Relaxed structures from a DFT study of the aqueous cleavage of the Sn-O bond of Sn(OH)3-OZn(OH)(H2O)2 (a cluster model of an oxide of In, Ga, Zn or Sn, such as IGZO or ITO) by HCl; 3 further explicit waters, its parts already together

They can include metastable forms and fragments. Learned potentials proposed many of the starting structures.

An intermediate (1 Cl, 15 H, 10 O, 1 Sn and 1 Zn atoms, singlet), relaxed in B3LYP-D4 in a continuum of water:
28
pbc="F F F"
O -0.956 -1.748 -1.168
Zn -0.85 0.242 -1.537
O -1.674 1.298 -0.013
O 0.325 1.185 -2.733
O 1.046 -0.035 -0.098
Sn 0.873 -0.716 2.119
O -0.56 0.766 2.23
O 2.297 0.689 2.521
O -0.596 -1.971 1.364
Cl 0.581 -1.495 4.444
O 2.295 -2.074 1.568
O -2.681 0.284 -2.661
O 1.878 2.285 -0.943
H 1.488 0.861 -0.259
H -1.252 1.105 0.9
H -2.63 1.178 0.089
H -3.353 -0.357 -2.377
H 1.337 2.005 -1.749
H -0.202 1.564 2.648
H 3.149 0.259 2.692
H -1.447 -1.8 1.796
H 1.611 -0.682 -0.555
H -1.8 -2.155 -1.417
H 1.905 -2.96 1.511
H -2.569 0.13 -3.614
H -0.177 1.725 -3.361
H 2.801 2.312 -1.236
H -0.84 -1.895 -0.16

The products' complex (1 Cl, 15 H, 10 O, 1 Sn and 1 Zn atoms, singlet), relaxed in B3LYP-D4 in a continuum of water:
28
pbc="F F F"
O 0.752 -3.198 2.537
Zn -0.496 0.824 -1.79
O -1.296 1.677 -0.141
O -1.505 0.852 -3.6
O 1.366 0.083 -1.566
Sn 0.406 -1.177 2.273
O -0.017 0.831 1.863
O 1.651 -1.181 0.597
O -1.225 -1.679 1.084
Cl -1.149 -1.086 4.287
O 2.001 -0.624 3.465
O -1.432 -0.973 -1.364
O 0.338 2.683 -2.501
H 2.075 0.742 -1.605
H -1.236 2.645 -0.145
H -0.771 1.355 0.697
H -1.345 -1.255 -0.381
H -0.321 3.355 -2.742
H 0.725 1.395 2.126
H 2.006 -2.069 0.441
H -2.06 -1.57 1.564
H 1.489 -0.44 -0.675
H -1.018 1.189 -4.37
H 1.689 -0.472 4.37
H -1.106 -1.719 -1.889
H -1.894 0.005 -3.877
H 0.919 3.118 -1.855
H 1.453 -3.31 3.197

The reactants' complex (1 Cl, 15 H, 10 O, 1 Sn and 1 Zn atoms, singlet), relaxed in B3LYP-D4 in a continuum of water:
28
pbc="F F F"
O -0.823 -0.674 -1.874
Zn 0.763 0.187 -0.764
O 2.02 -1.558 -1.096
O -0.351 1.986 -0.567
O 0.079 -0.612 1.008
Sn -1.854 -0.54 1.79
O -3.74 -0.576 2.577
O -1.752 1.479 1.605
O -1.113 -1.437 3.426
Cl 4.531 0.107 -1.918
O -2.35 -1.527 0.089
O 2.48 1.069 0.233
O 1.607 0.957 -2.604
H -1.48 -1.053 -1.218
H 2.132 -2.077 -0.284
H 2.926 -1.253 -1.344
H 0.207 2.769 -0.445
H -0.918 1.916 0.256
H -4.384 -0.187 1.964
H -2.6 1.905 1.805
H -1.813 -1.565 4.086
H 0.746 -0.493 1.701
H -0.525 -1.422 -2.414
H -3.311 -1.624 -0.003
H 2.42 2.034 0.318
H 3.283 0.901 -0.317
H 1.245 0.529 -3.396
H 2.574 0.758 -2.614

The reactants' complex (1 Cl, 15 H, 10 O, 1 Sn and 1 Zn atoms, singlet), relaxed in B3LYP-D4 in a continuum of water:
28
pbc="F F F"
O -1.691 -0.877 -0.137
Zn 0.272 -0.97 0.673
O -0.181 0.454 2.18
O -0.519 -2.57 1.898
O 1.001 0.466 -0.609
Sn 0.06 2.233 -1.194
O 1.778 2.726 -2.117
O -0.098 2.686 0.778
O -1.026 3.838 -1.846
Cl -1.853 -4.016 -0.537
O -1.323 0.987 -1.989
O 2.215 -1.206 1.582
O 0.864 -2.526 -0.728
H -0.697 3.435 0.93
H -0.218 1.353 1.739
H -1.054 0.314 2.577
H -0.999 -3.19 1.296
H 0.177 -3.103 2.314
H 1.681 3.57 -2.586
H -1.943 -1.764 -0.472
H -0.581 4.672 -1.632
H 1.951 0.597 -0.47
H -1.68 -0.248 -0.911
H -2.081 1.483 -2.338
H 2.24 -0.973 2.524
H 2.576 -2.106 1.53
H 0.085 -3.121 -0.852
H 1.042 -2.145 -1.603
